Relaxed structures from a DFT study of the etch step (*N)(*O)2SiF + HF(g) + HF(g) → (*N)(*O)SiF2 + *OH + HF(g) (HF breaking the Si-O back bond, with a second HF as the proton's relay) on amorphous Si2N2O with 1.7 NH2, 3.4 OH and 3.4 NH per nm²

They can include metastable forms, forms that only their symmetry keeps from distorting, and reference structures, such as a clean host or a free molecule. Many lattices were held, and may come from another functional. Learned potentials proposed many of the starting structures, and made any amorphous part.

A slab (2 F, 23 H, 37 N, 18 O and 35 Si atoms), relaxed in r2SCAN+rVV10 with the first 43 atoms held:
115
Lattice="10.922 0 0 0.0679 10.7905 0 0 0 27.5" pbc="T T F"
H 0.708 9.594 6
H 10.115 7.177 6.79
N 0.896 10.101 6.853
H 7.609 5.787 6.981
H 4.85 7.588 7.139
H 3.106 3.447 7.18
H 0.412 4.178 7.151
H 6.426 8.573 7.28
H 3.903 5.499 7.486
H 7.761 3.693 7.649
O 9.733 1.228 7.785
H 4.053 0.94 7.923
N 7.094 8.241 7.956
Si 10.594 10.637 7.956
N 2.712 3.195 8.079
Si 4.576 6.609 8.206
Si 7.427 6.565 8.23
Si 10.137 7.73 8.165
N 9.49 9.339 8.226
N 7.232 0.273 8.261
Si 1.631 9.395 8.302
H 3.095 9.39 8.338
N 7.762 3.069 8.437
Si 1.142 3.917 8.402
H 6.286 0.528 8.525
Si 8.35 1.501 8.583
N 0.922 7.84 8.628
Si 3.59 1.934 8.909
Si 7.85 9.495 8.861
N 6.018 6.035 9.082
N 8.939 6.819 9.06
N 0.775 10.541 9.269
N 3.588 7.161 9.469
O 0.424 2.97 9.571
N 1.164 5.246 9.554
Si 1.85 6.815 9.665
O 4.874 2.335 9.835
O 2.588 1.441 10.069
Si 8.107 3.356 10.133
N 8.503 1.684 10.305
N 9.365 4.446 10.44
Si 9.002 6.091 10.548
Si 0.161 4.258 10.594
Si 1.463 0.435 10.605
N 7.645 9.651 10.601
Si 6.159 5.452 10.729
N 6.68 3.817 10.949
Si 7.767 0.528 11.239
Si 3.836 7.154 11.181
Si 5.571 2.552 11.303
O 10.352 6.6 11.272
N 2.109 7.252 11.345
O 2.468 10.031 11.252
N 7.518 6.283 11.415
O 4.777 5.847 11.491
N 0.438 1.034 11.881
N 6.277 1.095 11.959
O 4.419 8.348 12.115
Si 1.822 8.782 12.056
N 0.154 9.11 12.062
N 0.444 4.021 12.307
Si 7.964 9.209 12.308
O 4.686 3.287 12.437
Si 10.444 7.637 12.531
N 8.8 10.727 12.51
Si 10.46 10.607 12.659
Si 0.831 2.416 12.858
N 8.843 7.917 12.927
Si 8.013 6.409 13.055
N 2.447 2.217 13.313
Si 5.909 0.177 13.421
N 6.636 9.35 13.396
Si 4.019 8.956 13.63
Si 3.714 3.293 13.704
Si 10.832 5.092 13.681
N 0.434 6.754 13.662
N 2.34 8.689 13.701
N 4.285 10.675 13.699
N 9.095 5.248 13.79
O 10.878 2.148 14.238
O 3.286 4.76 14.21
O 10.649 10.461 14.298
Si 3.132 1.041 14.384
N 7.046 6.578 14.443
O 6.534 0.961 14.744
Si 1.418 7.675 14.749
Si 6.495 8.207 14.767
N 4.811 8.205 14.916
N 4.225 2.289 15.028
N 0.684 4.56 15.113
Si 0.247 0.876 15.218
Si 8.245 5.594 15.291
H 4.297 7.482 15.413
H 10.861 9.16 15.382
N 1.915 0.6 15.484
H 0.349 3.708 15.537
Si 2.291 5.015 15.514
Si 5.503 1.551 15.831
N 2.374 6.693 15.776
O 0.475 8.476 15.826
O 7.752 4.189 15.907
O 7.297 8.768 16.065
H 9.78 7.155 16.225
H 2.199 10.709 16.203
N 9.031 6.519 16.5
H 7.873 8.103 16.492
H 9.464 0.933 16.643
O 10.425 0.985 16.645
H 3.245 3.38 16.629
F 4.868 0.373 16.689
H 7.164 4.1 16.659
H 2.292 6.968 16.75
O 2.796 4.214 16.831
F 6.206 2.429 16.942
H 9.332 6.012 17.323

A slab (2 F, 23 H, 37 N, 18 O and 35 Si atoms), relaxed in r2SCAN+rVV10 with the first 43 atoms held:
115
Lattice="10.922 0 0 0.0679 10.7905 0 0 0 27.5" pbc="T T F"
H 0.708 9.594 6
H 10.115 7.177 6.79
N 0.896 10.101 6.853
H 7.608 5.787 6.981
H 4.85 7.588 7.139
H 3.106 3.447 7.18
H 0.412 4.178 7.15
H 6.426 8.573 7.28
H 3.903 5.499 7.486
H 7.761 3.693 7.649
O 9.733 1.228 7.785
H 4.053 0.94 7.923
N 7.094 8.241 7.956
Si 10.594 10.637 7.956
N 2.712 3.195 8.079
Si 4.576 6.609 8.206
Si 7.427 6.565 8.23
Si 10.137 7.73 8.165
N 9.49 9.339 8.226
N 7.232 0.273 8.261
Si 1.631 9.395 8.302
H 3.095 9.39 8.338
N 7.762 3.068 8.436
Si 1.142 3.917 8.402
H 6.286 0.528 8.525
Si 8.35 1.5 8.583
N 0.922 7.84 8.628
Si 3.59 1.934 8.909
Si 7.85 9.495 8.861
N 6.018 6.035 9.082
N 8.939 6.819 9.06
N 0.775 10.541 9.269
N 3.588 7.161 9.469
O 0.424 2.97 9.571
N 1.164 5.246 9.554
Si 1.85 6.815 9.665
O 4.874 2.335 9.835
O 2.588 1.441 10.069
Si 8.107 3.356 10.133
N 8.503 1.684 10.304
N 9.365 4.446 10.44
Si 9.002 6.091 10.548
Si 0.161 4.258 10.594
Si 1.456 0.442 10.609
N 7.677 9.659 10.612
Si 6.159 5.465 10.728
N 6.685 3.827 10.958
Si 3.83 7.182 11.188
Si 7.761 0.536 11.25
Si 5.555 2.571 11.296
O 10.339 6.607 11.286
N 2.099 7.261 11.345
O 2.448 10.039 11.271
N 7.521 6.31 11.377
O 4.796 5.899 11.5
N 0.435 1.044 11.894
N 6.248 1.094 11.941
O 4.374 8.385 12.14
Si 1.803 8.785 12.069
N 0.128 9.114 12.074
O 4.588 3.379 12.308
N 0.434 4.011 12.323
Si 7.956 9.202 12.32
Si 10.422 7.641 12.548
N 8.783 10.742 12.562
Si 10.465 10.618 12.687
Si 0.855 2.411 12.885
Si 7.992 6.406 13.017
N 8.823 7.908 12.968
N 2.474 2.214 13.35
Si 5.91 0.153 13.419
N 6.613 9.298 13.383
Si 3.683 3.373 13.627
Si 10.754 5.08 13.691
N 8.999 5.165 13.736
N 0.375 6.744 13.687
N 2.302 8.688 13.72
Si 3.981 8.971 13.671
N 4.324 10.681 13.785
O 3.175 4.798 14.188
O 10.931 2.139 14.286
N 6.855 6.419 14.267
O 10.718 10.478 14.317
H 7.651 0.952 14.459
Si 3.282 1.134 14.458
O 6.698 0.952 14.635
Si 6.445 8.076 14.695
Si 1.369 7.677 14.773
N 4.421 2.418 14.874
N 4.775 8.188 14.943
O 6.954 3.7 15.023
Si 7.788 5.108 15.01
N 0.56 4.585 15.155
Si 0.367 0.862 15.252
H 4.247 7.45 15.407
N 2.046 0.66 15.535
H 0.283 3.692 15.537
Si 2.185 5.011 15.513
H 10.758 9.089 15.489
Si 5.758 2.903 15.785
N 2.334 6.687 15.787
O 0.466 8.468 15.883
O 7.382 8.487 15.967
H 2.255 0 16.277
H 7.829 7.732 16.38
N 8.41 5.506 16.543
H 9.414 5.633 16.613
O 10.555 0.936 16.689
F 5.206 4.122 16.726
H 9.626 0.698 16.756
O 2.537 4.123 16.815
H 2.171 6.935 16.759
F 6.25 1.94 16.937
H 3.472 4.056 17.051
H 8.046 5.065 17.376

A slab (2 F, 23 H, 37 N, 18 O and 35 Si atoms), relaxed in r2SCAN+rVV10 with the first 43 atoms held:
115
Lattice="10.922 0 0 0.0679 10.7905 0 0 0 27.5" pbc="T T F"
H 0.708 9.594 6
H 10.115 7.177 6.79
N 0.896 10.101 6.853
H 7.609 5.787 6.981
H 4.85 7.588 7.139
H 3.106 3.447 7.18
H 0.412 4.178 7.151
H 6.426 8.573 7.28
H 3.903 5.499 7.486
H 7.761 3.693 7.649
O 9.733 1.228 7.785
H 4.053 0.94 7.923
N 7.094 8.241 7.956
Si 10.594 10.637 7.956
N 2.712 3.195 8.079
Si 4.576 6.609 8.206
Si 7.427 6.565 8.23
Si 10.137 7.73 8.165
N 9.49 9.339 8.226
N 7.232 0.273 8.261
Si 1.631 9.395 8.302
H 3.095 9.39 8.338
N 7.762 3.069 8.437
Si 1.142 3.917 8.402
H 6.286 0.528 8.525
Si 8.35 1.501 8.583
N 0.922 7.84 8.628
Si 3.59 1.934 8.909
Si 7.85 9.495 8.861
N 6.018 6.035 9.082
N 8.939 6.819 9.06
N 0.775 10.541 9.269
N 3.588 7.161 9.469
O 0.424 2.97 9.571
N 1.164 5.246 9.554
Si 1.85 6.815 9.665
O 4.874 2.335 9.835
O 2.588 1.441 10.069
Si 8.107 3.356 10.133
N 8.503 1.684 10.305
N 9.365 4.446 10.44
Si 9.002 6.091 10.548
Si 0.161 4.258 10.594
Si 1.454 0.443 10.609
N 7.682 9.658 10.608
Si 6.162 5.468 10.732
N 6.685 3.827 10.957
Si 7.765 0.534 11.25
Si 3.827 7.18 11.187
Si 5.557 2.571 11.294
O 10.34 6.61 11.282
N 2.096 7.261 11.344
O 2.449 10.04 11.27
N 7.524 6.308 11.392
O 4.797 5.9 11.503
N 0.436 1.045 11.896
N 6.25 1.093 11.94
O 4.366 8.385 12.135
Si 1.803 8.787 12.067
N 0.129 9.117 12.076
O 4.59 3.376 12.307
N 0.437 4.015 12.319
Si 7.959 9.192 12.309
Si 10.429 7.64 12.547
N 8.781 10.737 12.563
Si 10.466 10.62 12.693
Si 0.854 2.417 12.884
Si 8.009 6.406 13.036
N 8.832 7.91 12.97
N 6.598 9.276 13.347
Si 5.908 0.136 13.401
N 2.474 2.216 13.353
Si 3.688 3.369 13.628
Si 10.758 5.075 13.7
N 0.379 6.741 13.685
N 2.298 8.689 13.719
Si 3.973 8.968 13.665
N 9.004 5.16 13.752
N 4.325 10.675 13.785
O 3.202 4.798 14.196
O 10.918 2.144 14.274
N 6.894 6.441 14.309
O 10.71 10.485 14.326
H 7.666 0.937 14.378
Si 3.279 1.129 14.454
O 6.731 0.879 14.633
Si 6.435 8.078 14.683
Si 1.37 7.672 14.774
N 4.427 2.406 14.872
N 4.767 8.182 14.937
O 6.935 3.689 14.985
Si 7.795 5.088 15.036
N 0.599 4.567 15.133
Si 0.365 0.881 15.246
H 4.236 7.443 15.397
N 2.042 0.65 15.526
Si 2.204 5.009 15.514
H 10.766 9.089 15.502
H 0.228 3.784 15.649
Si 5.756 2.907 15.779
N 2.348 6.689 15.784
O 0.48 8.47 15.888
O 7.359 8.503 15.967
H 2.307 10.749 16.242
H 7.165 9.374 16.329
N 8.416 5.252 16.591
H 9.611 1.028 16.737
O 10.569 0.98 16.692
F 5.222 4.105 16.748
O 2.554 4.135 16.827
H 8.954 6.075 16.824
H 2.173 6.932 16.756
F 6.274 1.924 16.909
H 3.485 4.079 17.076
H 7.901 4.91 17.388

A slab (3 F, 24 H, 37 N, 18 O and 35 Si atoms), relaxed in r2SCAN+rVV10 with the first 43 atoms held:
117
Lattice="10.922 0 0 0.0679 10.7905 0 0 0 27.5" pbc="T T F"
H 0.708 9.594 6
H 10.115 7.177 6.79
N 0.896 10.101 6.853
H 7.609 5.787 6.981
H 4.85 7.588 7.139
H 3.106 3.447 7.18
H 0.412 4.178 7.151
H 6.426 8.573 7.28
H 3.903 5.499 7.486
H 7.761 3.693 7.649
O 9.733 1.228 7.785
H 4.053 0.94 7.923
N 7.094 8.241 7.956
Si 10.594 10.637 7.956
N 2.712 3.195 8.079
Si 4.576 6.609 8.206
Si 7.427 6.565 8.23
Si 10.137 7.73 8.165
N 9.49 9.339 8.226
N 7.232 0.273 8.261
Si 1.631 9.395 8.302
H 3.095 9.39 8.338
N 7.762 3.069 8.437
Si 1.142 3.917 8.402
H 6.286 0.528 8.525
Si 8.35 1.501 8.583
N 0.922 7.84 8.628
Si 3.59 1.934 8.909
Si 7.85 9.495 8.861
N 6.018 6.035 9.082
N 8.939 6.819 9.06
N 0.775 10.541 9.269
N 3.588 7.161 9.469
O 0.424 2.97 9.571
N 1.164 5.246 9.554
Si 1.85 6.815 9.665
O 4.874 2.335 9.835
O 2.588 1.441 10.069
Si 8.107 3.356 10.133
N 8.503 1.684 10.305
N 9.365 4.446 10.44
Si 9.002 6.091 10.548
Si 0.161 4.258 10.594
Si 1.456 0.441 10.609
N 7.654 9.656 10.613
Si 6.161 5.463 10.729
N 6.687 3.826 10.957
Si 3.832 7.175 11.189
Si 7.766 0.535 11.255
Si 5.566 2.562 11.29
O 10.334 6.609 11.291
N 2.102 7.257 11.347
O 2.45 10.036 11.271
N 7.525 6.304 11.389
O 4.793 5.886 11.496
N 0.427 1.043 11.882
N 6.263 1.102 11.964
O 4.391 8.369 12.146
Si 1.803 8.782 12.069
N 0.132 9.11 12.07
O 4.603 3.356 12.31
N 0.419 4.027 12.318
Si 7.958 9.212 12.327
N 8.797 10.729 12.537
Si 10.423 7.643 12.551
Si 10.465 10.615 12.681
Si 0.82 2.424 12.866
Si 8.002 6.416 13.029
N 8.822 7.914 12.976
N 2.44 2.23 13.315
Si 5.913 0.173 13.447
N 6.632 9.333 13.425
Si 3.662 3.375 13.597
Si 10.763 5.072 13.716
N 0.366 6.744 13.697
N 2.305 8.681 13.719
Si 3.982 8.973 13.665
N 8.989 5.16 13.784
N 4.298 10.686 13.75
O 3.188 4.829 14.102
O 10.872 2.156 14.246
N 6.838 6.426 14.262
O 10.724 10.464 14.309
Si 3.224 1.125 14.407
O 6.592 1.013 14.69
Si 6.449 8.088 14.717
Si 1.372 7.674 14.78
N 4.343 2.422 14.883
O 6.793 3.697 14.9
Si 7.681 5.052 14.946
N 4.779 8.215 14.956
N 0.656 4.554 15.122
Si 0.303 0.896 15.214
Si 5.978 2.359 15.341
H 4.24 7.489 15.428
N 1.989 0.699 15.514
Si 2.268 5.024 15.472
H 10.75 9.066 15.508
H 0.223 3.899 15.76
N 2.366 6.696 15.78
O 0.486 8.473 15.897
O 7.418 8.313 15.994
H 2.195 0.022 16.242
H 7.63 9.195 16.355
H 3.317 3.39 16.535
O 10.367 0.957 16.597
N 8.233 5.193 16.6
O 2.846 4.208 16.747
H 8.638 6.112 16.784
H 2.228 6.931 16.759
H 9.05 0.173 16.9
H 10.172 1.863 16.939
F 6.115 2.28 16.916
H 9.172 4.181 16.944
F 8.284 10.545 17.146
F 9.866 3.434 17.208
H 7.483 5.057 17.276

A slab (1 F, 22 H, 37 N, 18 O and 35 Si atoms), relaxed in r2SCAN+rVV10 with the first 43 atoms held:
113
Lattice="10.922 0 0 0.0679 10.7905 0 0 0 27.5" pbc="T T F"
H 0.708 9.594 6
H 10.115 7.177 6.79
N 0.896 10.101 6.853
H 7.609 5.787 6.981
H 4.85 7.588 7.139
H 3.106 3.447 7.18
H 0.412 4.178 7.151
H 6.426 8.573 7.28
H 3.903 5.499 7.486
H 7.761 3.693 7.649
O 9.733 1.228 7.785
H 4.053 0.94 7.923
N 7.094 8.241 7.956
Si 10.594 10.637 7.956
N 2.712 3.195 8.079
Si 4.576 6.609 8.206
Si 7.427 6.565 8.23
Si 10.137 7.73 8.165
N 9.49 9.339 8.226
N 7.232 0.273 8.261
Si 1.631 9.395 8.302
H 3.095 9.39 8.338
N 7.762 3.069 8.437
Si 1.142 3.917 8.402
H 6.286 0.528 8.525
Si 8.35 1.501 8.583
N 0.922 7.84 8.628
Si 3.59 1.934 8.909
Si 7.85 9.495 8.861
N 6.018 6.035 9.082
N 8.939 6.819 9.06
N 0.775 10.541 9.269
N 3.588 7.161 9.469
O 0.424 2.97 9.571
N 1.164 5.246 9.554
Si 1.85 6.815 9.665
O 4.874 2.335 9.835
O 2.588 1.441 10.069
Si 8.107 3.356 10.133
N 8.503 1.684 10.305
N 9.365 4.446 10.44
Si 9.002 6.091 10.548
Si 0.161 4.258 10.594
Si 1.457 0.44 10.609
N 7.652 9.657 10.608
Si 6.164 5.466 10.73
N 6.687 3.828 10.954
Si 3.832 7.171 11.187
Si 7.768 0.536 11.252
Si 5.568 2.567 11.287
O 10.338 6.606 11.291
N 2.102 7.254 11.348
O 2.451 10.034 11.27
N 7.523 6.307 11.392
O 4.793 5.884 11.497
N 0.431 1.039 11.889
N 6.267 1.108 11.962
O 4.393 8.367 12.138
Si 1.805 8.779 12.066
N 0.135 9.108 12.07
O 4.599 3.362 12.299
N 0.415 4.02 12.323
Si 7.96 9.208 12.315
N 8.797 10.727 12.532
Si 10.424 7.641 12.551
Si 10.463 10.61 12.681
Si 0.825 2.419 12.872
Si 8.003 6.415 13.037
N 8.825 7.916 12.969
N 2.448 2.232 13.319
Si 5.92 0.169 13.433
N 6.628 9.331 13.403
Si 3.671 3.377 13.594
Si 10.742 5.077 13.717
N 0.363 6.746 13.705
N 2.311 8.676 13.717
Si 3.986 8.971 13.654
N 4.308 10.682 13.733
N 8.984 5.163 13.767
O 3.186 4.823 14.108
O 10.907 2.137 14.272
N 6.87 6.453 14.296
O 10.709 10.456 14.311
Si 3.243 1.121 14.391
O 6.598 0.991 14.694
Si 6.449 8.097 14.702
O 6.797 3.7 14.824
Si 1.379 7.669 14.779
N 4.362 2.419 14.873
Si 7.709 5.05 14.992
N 4.778 8.217 14.952
N 0.621 4.563 15.138
Si 0.334 0.856 15.223
Si 6.008 2.373 15.304
H 4.249 7.473 15.406
N 2.026 0.643 15.493
Si 2.247 5.006 15.467
H 0.279 3.737 15.603
H 10.761 9.059 15.562
N 2.361 6.675 15.78
O 0.532 8.485 15.918
O 7.401 8.469 15.981
H 2.29 10.633 16.088
H 7.44 9.401 16.22
H 3.382 3.401 16.474
O 10.444 0.905 16.624
N 8.213 5.115 16.592
O 2.797 4.134 16.722
H 2.208 6.909 16.756
F 6.171 2.297 16.884
H 8.661 5.937 16.968
H 7.774 4.547 17.299
H 10.927 1.159 17.413
